We ran r2SCAN on Hf on Ge's site next to P on Ge's site in α-quartz GeO2 in P3121 (charge +1) (remark: such values missed their lab check) and found that its Ge 2p binding energy shift relative to defect-free bulk in the initial-state approximation (single atom 4.6 Å from the defect centre) is 0.92 eV and its O 1s binding energy shift relative to defect-free bulk in the initial-state approximation (single atom 4.6 Å from the defect centre) is 0.63 eV.